Calculated properties

* monoclinic C19H16AuClN2 (Cc, no. 9): hybrid DFT (HSE06) calculated band gap 3.69 eV
* LuRhO3 perovskite: hybrid DFT (HSE06) calculated band gap 2.78 eV [experiment: band gap = 2.2 eV (perovskite, approximate)]
* monoclinic Fe2VSe3 (P21/m, no. 11): hybrid DFT (HSE06) calculated band gap 0.55 eV
* trigonal Tl3Mn2SnCl9 (P-3m1, no. 164): hybrid DFT (HSE06) calculated band gap 3.56 eV